Task: estimate the r2SCAN result for Br₆RbV (F-43m).
Answer: volume 35 Å³ per atom

Task: estimate the PBEsol result for MoRhTi₂ (Fm-3m) (constrained to the Ti₂MoCo lattice).
Answer: density of states N(E) averaged over approximately EF ± 0.2 eV 0.856 states/eV per atom and average vF 3.591 10⁵ m/s

Task: estimate the PBEsol result for BeSeTeZn (P3m1).
Answer: E_form -0.5 eV atom⁻¹

Q: What does PET-MAD-S 1.6+D3(BJ) (machine-learned potential) give for K3AlF6 (Fm-3m) (started as Immm)?
A: The energy per atom referenced to the Fm-3m structure is 0.00 meV/atom.

Q: What does PBEsol give for Cu₂GeP₄Pb (I-4)?
A: The E_form is 0.0 eV atom⁻¹.

Q: What does OFR2 give for YSc2Pb4 (Immm) (remark: doubtful: it includes the strain energy of another functional's geometry)?
A: The E_form is -0.3 eV atom⁻¹.

Q: What does PET-OMat-S (machine-learned potential) give for AuNiSn₄ (P4/mmm) (remark: without LO-TO splitting)?
A: The highest-frequency Γ mode without LO–TO splitting is 145 cm^-1.

Task: estimate the r2SCAN result for AgGaMg₂SeTe₃ (Cm).
Answer: electron effective mass 0.17 m_e

Task: estimate the r2SCAN+SOC result for Ge₃SiTa₄Zr₄ (Pm) (constrained to the Zr₄Mo₄SiGe₃ lattice).
Answer: computed E_gap 0.0 eV

Task: estimate the LDA result for SrPbHf2O6 (Pmma) (Pmma order with 33% unlike pairs) (remark: doubtful: it includes the strain energy of another functional's geometry).
Answer: ΔE vs. Imm2 order -0.550 meV/atom

Task: estimate the r2SCAN+D3(BJ) result for NbSSe₂Te₃Zr₂ (Cm).
Answer: bulk modulus B 31 GPa

Q: What does HSE06 give for CsMg4SbP2 (P4/mmm)?
A: The calculated density is 3.097 g/cm^3, the mean NN distance is 2.779 Å, the unit-cell edge length a is 4.489 Å, the unit cell dimension c is 11.01 Å and the ⟨d⟩ from the P site to its 4 NNs is 2.553 Å.

Task: estimate the r2SCAN result for BaIn₂O₆Sn (R-3) (remark: doubtful).
Answer: hole effective mass mh* harmonically averaged over directions 2.558 m_e

Task: estimate the r2SCAN result for Al₃Co₄Si (P4/mmm).
Answer: vL (polycrystal) 7.487 km s⁻¹, aggregate shear-wave velocity VS 4.328 km s⁻¹ and Debye temperature from elastic constants 641.4 K

Task: estimate the HSE06 result for F₆SbTl (R-3) (remark: doubtful).
Answer: hole effective mass mh* harmonically averaged over directions 6.927 m_e

Q: What does SevenNet-l3i5+D3(BJ) (machine-learned potential) give for C2H3AuClN (P21/m)?
A: The softest optical mode frequency at q = 0 (negative if unstable) is 32.00 cm^-1.

Q: What does PBEsol give for Co₄Ni₃Pt (Pmm2)?
A: The E_form is 0.0 eV atom⁻¹.

Task: estimate the r2SCAN result for Ag₃Na₃NiO₆Zn₂ (P31m).
Answer: magnetic moment 0.2 Bohr magnetons per atom

Q: What does PET-OMat-S (machine-learned potential) give for Ge₃Hf₂Pd₂Si (Amm2)?
A: The softest optical mode frequency at q = 0 (negative if unstable) is 31.13 cm^-1.

Q: What does TM give for PbPt₆Ta (P4/mmm)?
A: The density of states N(E) averaged over approximately EF ± 0.2 eV is 0.530 states/eV per atom.

Task: estimate the r2SCAN result for Al₂GaN₄Sc (C2/m).
Answer: volume 9 Å³ per atom

Task: estimate the MS-PBEl result for CoNbRu₃Ta₃ (Amm2).
Answer: computed E_gap 0.0 eV

Q: What does PBEsol give for Ba₆N₆OTc₂ (R-3) (remark: doubtful)?
A: The density of states N(E) averaged over approximately EF ± 0.4 eV is 0.599 states/eV per atom.

Q: What does HSE06 give for In2PdAu3Sn3 (P3m1)?
A: The density of states N(E) averaged over approximately EF ± 0.2 eV is 0.303 states/eV per atom.